Computed values

[RPBE//rev-vdW-DF2] adsorbed Ru(CH₃)(CO) on Ru(0001) (remark: the same calculation in rev-vdW-DF2 missed its lab check; some starts fell apart, so it may be short-lived): formation energy (against Ru(s), CH4(g), H2O(g) and H2(g)) = 2.85 eV